DFT results

formula & space group & system & theory & remark & electron affinity [eV] \\
\hline
RbAuC$_2$ & P4/mmm & (110) slab, thickness t = 9.5 Å & SCAN & - & 2.68 \\
Al$_{3}$GaInSb$_{5}$(010) surface & Imm2, #44 & 8.8 Å thick film & mBEEF & - & 4.11 \\
Ga$_3$Al$_2$P$_5$ & Imm2 & (010) slab, thickness t = 9.6 Å & mBEEF & - & 4.57 \\
CsInVCl$_6$ & P312 & (11-20) slab, thickness t = 13.0 Å & HISS & not the ground state & 3.36 \\
MgSnBi2 & I-42d & (110) surface, 14.2 Å film & PBEsol+D3(BJ) & - & 4.15 \\
KCNS & Pbcm & (010) slab, thickness t = 6.6 Å & revTPSS & - & 1.58 \\
Li2PdI6 & P-31m & sheet, 2 layers & r2SCAN+D3(BJ) & - & 5.50 \\
Ti$_2$N$_2$O & Cmc2$_1$ & (010) slab, thickness t = 12.0 Å & HSE06 & - & 2.22 \\
LuAgTe2 & P-421m & (100) surface, 3.4 Å film & r2SCAN & - & 4.10 \\
radium fluoride & Fm-3m & (111) slab, thickness t = 11.0 Å & PBEsol & - & 1.33 \\
AlSiO$_3$ & P-31m & (10-10) slab, thickness t = 4.1 Å & HISS & - & 1.81 \\
CuHg$_2$InSe$_4$ & Cm & (010) slab, thickness t = 6.3 Å & HSE06 & - & 4.07 \\
NaO$_2$Cl & C2/c & (100) slab, thickness t = 14.5 Å & r2SCAN & - & 2.45 \\
Na$_3$BrI$_2$ & I4/mmm & (110) slab, thickness t = 9.4 Å & WC & - & 2.35 \\
LaBiO$_4$ & C2/c & (001) slab, thickness t = 8.3 Å & PBEsol & - & 5.09 \\
NaSO$_4$ & P-1 & (001) slab, thickness t = 5.8 Å & SOGGA & - & 2.54 \\